r2SCAN meta-GGA run on Ti6ZnAl intermetallic [P-6m2, hexagonal], (20-21)-oriented surface finished: surface energy = 1.90 J/m²
r2SCAN meta-GGA run on lanthanum germanide LaGe3 [Cmcm, orthorhombic] finished: shear modulus = 45 GPa, Young's modulus = 111 GPa
r2SCAN meta-GGA run on Sr4CaMgAl4N8 [C2, monoclinic] finished: formation energy = -1.20 eV per atom
r2SCAN meta-GGA run on SrSi4O9 [Ima2, orthorhombic] finished: shear modulus = 36 GPa, Young's modulus = 92 GPa
r²SCAN+U run on K2BaV2(PO4)4 [C2/m] finished: formation energy = -2.67 eV per atom
r2SCAN meta-GGA run on nickel titanium oxide NiTi8O18 [C2/m, monoclinic] finished: density = 4.01 g/cm³, energy above competing phases = 45 meV/atom, cohesive energy = 6.47 eV/atom
the study of a defect (r²SCAN, against HSE06's band edges) run on Zn3TeS2 [Cc, monoclinic], interstitial hydrogen atom (H_{i}) finished: defect's formation energy in mid-gap, under the growth that favours it = 1.99 eV
r2SCAN meta-GGA run on Na2W3S4 [R-3] finished: shear modulus = 35 GPa, Young's modulus = 88 GPa
r2SCAN meta-GGA run on barium lanthanum oxide BaLa2O4 [Cmcm, orthorhombic] finished: volume = 18.4 Å³ per atom
r²SCAN+rVV10 run on PbBi2Sc2SnO12 [Cmm2] finished: magnetic moment = 0.00 μB per atom
r2SCAN meta-GGA run on lutetium bismuth magnesium oxide LuBiMg2O6 [P-1, triclinic] finished: volume = 12.8 Å³ per atom
r2SCAN meta-GGA run on GdIr3Sn2 intermetallic [P6mm, hexagonal] finished: formation energy = -0.49 eV per atom
r2SCAN meta-GGA run on W2Tc6ZnSi15 [I4mm] finished: magnetic moment = 0.00 μB per atom
r²SCAN+rVV10 run on beta-NaFeO2-type lithium gallium selenide, (110)-oriented surface finished: surface energy = 0.57 J/m²
r2SCAN meta-GGA run on Co3Si7 [Im-3m], (110) surface, no spin finished: surface energy = 1.73 J/m²
r2SCAN meta-GGA run on yttrium nickel boride YNi3B2 [P6/mmm, hexagonal], (10-10)-oriented surface, no spin finished: surface energy = 1.86 J/m²